Crystal  Space group  lab value  Functional  Theoretical band-gap energy [eV]
beta-zirconium monosilicide  Cmcm  ZrSi (B27, Pnma): band gap 0 eV (metallic, no gap)  r²SCAN  0.0